Computed values

At the HSE06 level, Cl (I4/mmm, #139) shows a theoretical band gap of 0.00 eV.